formula & system & method & remark & result \\
\hline
L12 Al$_3$Li & crystal structure from r2SCAN & HSE & - & ballistic-limit conductance per cross-sectional area, current crossing the (001) plane 0.903 ×10¹⁵ S/m²; ballistic-limit conductance per cross-sectional area, current crossing the (110) plane 0.915 ×10¹⁵ S/m²; ballistic-limit conductance per cross-sectional area, current crossing the (111) plane 0.889 ×10¹⁵ S/m² \\
the Σ31 (651)[-111] symmetric tilt grain boundary in CsCl-type IrAl & - & PBEsol + Landauer transport & the same calculation in r2SCAN missed its lab check on pure metals' clean boundaries; may not be converged & specific resistance 5.82 fΩ m²; electron reflection coefficient R (mean) 65.4 %; Landauer conductance per unit cross-sectional area 0.1125 ×10¹⁵ S/m² \\
F-terminated Si(100)-(2×1) (one F per dimer atom) & etch step (*Si)2(*SiF)Si• + NF3(g) → (*Si)2(*SiF)SiF + NF2(g) (the dangling bond taking F from NF3), simulation cell of 1.18 nm² & rev-vdW-DF2//r2SCAN+rVV10 & not checked against measurements & E$_{ads}$ = E(surface + reactant) − E(surface) − E(reactant) -0.19 eV; ΔE (separated reactants → separated products) -2.91 eV; ΔE (separated reactants → adsorbed products) -3.03 eV; desorption energy E$_{des}$ of the volatile product 0.12 eV \\
bare (110) face of tungsten & reaction Mo(C6H6)2 → Mo(C6H6)* + C6H6* at a full inhibitor layer of acetylacetone (enol) (bound by Hacac → C5H7O2* + ½ H2; 2.7 per nm²), at a gas pressure of 10 Pa, in a 1.48 nm² simulation cell & transition-state theory on optB88-vdW//r2SCAN+rVV10 & not checked against measurements; a structure isn't fully relaxed; from a constrained structure, not a true saddle; the final products' energy is unknown; the inhibitors move aside, over an unknown barrier; with estimated vibrations & log10 of the net rate per site in s⁻¹ at 150 °C, for this reaction in the absence of competing ones -64.0; log10 of the net rate per site in s⁻¹ at 250 °C, for this reaction in the absence of competing ones -52.1; log10 of the net rate per site in s⁻¹ at 350 °C, for this reaction in the absence of competing ones -43.9 \\
atomic F overlayer on the Hf-N co-terminated (100) face of HfN & in-plane cell area 1.03 nm² & harmonic free energies on rev-vdW-DF2 & not checked against measurements; rough, and ignores reactions; a lower bound, as no denser layer was counted & equilibrium coverage at 200 °C and 10 Pa F$_2$ 19.5 per nm²; equilibrium coverage at 300 °C and 10 Pa F$_2$ 19.5 per nm²; equilibrium coverage at 400 °C and 10 Pa F$_2$ 19.5 per nm² \\
pristine CoSi$_2$(111) terminated by a complete Si–Co–Si triple layer & surface Si atom (bonded to 3 Co and 3 Si, and to Br of the adsorbate; level with the adsorbate-free surface's top heavy atom; one of 2 alike) beside reacted Br2 (split into 2 × Br (on Co and Si)), at a coverage of 0.91/nm² & RPBE ΔSCF on r2SCAN+rVV10 geometries & its lab check passed, but had no case like this; other products may be lower & Si 2p3/2 XPS peak position on a Fermi-referenced binding-energy scale calibrated with one measured line 99.43 eV; Si 2p3/2 BE shift from the substrate signal -0.07 eV \\
aluminum-doped SiGe (F-43m) with a dopant concentration of 2.2×10²⁰ atoms/cm³ (0.926% of the silicon replaced) & long-range-ordered alloy, regularly spaced neutral dopants, constrained to the pristine r2SCAN cell, no SO coupling & TASK on r2SCAN geometries & not checked against measurements & Ω$_{cell}$ × rms hole–dopant matrix element M$_{kk}$′ for k and k′ 0.38 Å⁻¹ apart at 0.14 eV from the band edge 93 eV Å³ \\
clean NiAl(110) & O atom (bonded to C and Si, and to Al of the surface; O-C 1.45 Å, O-Si 1.74 Å, O-surface Al 2.07 Å) of intact adsorbed Si(OEt)4, at a coverage of 1.08/nm² & r2SCAN ΔSCF on r2SCAN+rVV10 geometries & not checked against measurements; partly dissociated, with a bond stretched by over 18% & core-level O 1s binding-energy shift (relative to O bonded to C and Si in gaseous Si(OEt)4, after adding the adsorbate-free surface's work function) -0.20 eV; initial-state part of the O 1s shift (relative to O bonded to C and Si in gaseous Si(OEt)4, after adding the adsorbate-free surface's work function) 2.24 eV; final-state (screening) part of the O 1s shift (relative to O bonded to C and Si in gaseous Si(OEt)4, after adding the adsorbate-free surface's work function) -2.44 eV \\
bare Mo(110) & adsorbed atomic F, coverage 0.89 per nm² & r2SCAN on r2SCAN+rVV10 geometries & - & Φ (with adsorbate) 4.63 eV \\
vacancy-compensated Sm-doped ZrO$_2$ in the antipolar Pbca structure, 18.8% Sm on cation sites, 4.69% V_O on O sites & unstressed, disorder represented by a single Zr$_{26}$Sm$_6$O$_{61}$ quasirandom cell & HSE06 on r2SCAN+rVV10 geometries & not checked against measurements; a more distorted form of the stress-free antipolar phase is lower; 4f levels left out & calculated bandgap energy (counting any defect levels) 5.08 eV \\
bond scission in a free WO$_2$(OH)$_2$ molecule to form WO$_2$(OH) and OH & - & ωB97M-V//ωB97X-D3(BJ) & not checked against measurements & BDE(0 K) 5.08 eV \\
antipolar orthorhombic (Pbca) ZrO2 with Ca on 3.12% of the cation sites and compensating vacancies on 1.56% of the O sites & clamped to the polar phase's (111) plane at +3% biaxial strain, in its own lowest orientation, one quasi-random Zr31CaO63 cell & r2SCAN+rVV10 & - & volume/cation 35.15 Å³; mean in-plane stress (tensile positive) 9.9 GPa \\
amorphous InGaZnO$_4$ with a surface OH density of 6.9 nm⁻² & surface O atom (bonded to Zn and Ga, and to Si of the adsorbate; 0.5 Å below the adsorbate-free surface's top heavy atom) beside reacted Si2Cl6 (split into Cl5Si2 (on O) and Cl (on Ga)), at a coverage of 0.86/nm² & r2SCAN ΔSCF on r2SCAN+rVV10 geometries & its lab check passed, but had no case like this; one small patch, and a learned potential made the glass; the surface is metastable, as it has a lower form; other products may be lower & E$_B$(O 1s) (adsorbate-free surface E$_{vac}$ = 0, calibrated to one experimental line) 536.45 eV; O 1s BE shift from the substrate signal 1.90 eV; O 1s core-level shift excluding final-state screening, relative to the same line of the substrate 1.14 eV; O 1s XPS shift due to final-state effects, measured from the substrate's own peak 0.76 eV \\
low-cristobalite SiO$_2$(101) with 4.9 single silanol groups per square nanometre & reaction O-Si(SiCl3)Cl2* + NH3 → O-Si(SiCl3)Cl(NH2)* + HCl (co-reactant's ligand exchange; following O-H* + Si2Cl6 → O-Si(SiCl3)Cl2* + HCl; the grafted Si is bonded to one O of the surface; SiCl3 = trichlorosilyl), A = 1.63 nm² per surface cell & r2SCAN+rVV10 & not checked against measurements & adsorption energy before reaction, E(adsorbed) − E(separated) -0.91 eV; ΔE$_{rxn}$ from the separated reactants to the separated products 0.15 eV; ΔE$_{rxn}$ from the separated reactants to the adsorbed products, prior to desorption -0.33 eV; energy of desorption of the gaseous product 0.48 eV \\
regular Ga-O bond near the interface of Al2O3 on GaN(0001) & 0.1 Å into the amorphous Al2O3 from interface 1, the Ga face, (0001), of GaN against Al2O3, total charge 0, reaction: Ga-O + H2 → Ga-H + H-O & r2SCAN+rVV10 + transition-state theory with a kT/h prefactor & one path at one site in one model; not checked against measurements & log10 of the zero-point-energy-corrected forward reaction frequency in Hz (s⁻¹) at 125 °C 2.3; log10 of the zero-point-energy-corrected forward reaction frequency in Hz (s⁻¹) at 400 °C 6.9 \\
interstitial H atom in the vicinity of the a-ZrO$_2$/a-Al$_2$O$_3$ interface & depth of 5.8 Å in amorphous ZrO$_2$ from interface 2, 1 O neighbor(s) in charge state +1, 2 Zr neighbor(s) in charge state -1 & HSE & one site in one model; the H stays a proton, with its electrons on the stack's own atoms & net spin moment, q = 0 1 μ_B; nearest-neighbour distance of the H atom (H–O), q = 0 0.979 Å; atomic charge of H in the intrinsic atomic orbital basis, charge state 0 0.35 e; Hirshfeld spin moment of the Zr atom carrying the most spin, charge state 0 0.35 μ_B \\